First-principles data

LDA gives a free-standing 2D crystal of In4Te2SeS (remark: doubtful) a VBM depth below vacuum of 5.52 eV.
HSE06@PBE predicts that a free-standing 2D crystal of InTeI (uniaxial strain of +1.5% parallel to the shortest primitive vector) has a VBM depth below vacuum of 6.75 eV.
PBEsol gives a free-standing 2D crystal of lead iodide a VBM depth below vacuum of 6.31 eV.
r2SCAN predicts that a free-standing 2D crystal of molybdenum disulfide (biaxial in-plane strain ε = -1.2%) has a VBM depth below vacuum of 6.11 eV.